near-interfacial V_O defect with one H atom added, a-HfO2 on a-InGa3Zn2O8 (1.4 Å into the amorphous InGa3Zn2O8 from interface 1) was studied in r²SCAN (remark: one site in one model; includes a wider rearrangement of the stack; a lower structure may be missing; the passivant doesn't stay bonded at the defect; its depth differs with its charge; not checked against measurements), where its Eb(H) referenced to H interstitial 4.9 Å inside a-InGa3Zn2O8, bound > 0, EF = EV of a-InGa3Zn2O8 equals -0.35 eV, its hydrogen binding energy with respect to interstitial H 4.9 Å into amorphous InGa3Zn2O8 (positive = bound), Fermi level in the middle of the amorphous InGa3Zn2O8 band gap equals -0.35 eV and its binding energy of H relative to interstitial H at 4.9 Å into the amorphous InGa3Zn2O8, positive for bound, EF at the a-InGa3Zn2O8 CBM equals -0.35 eV.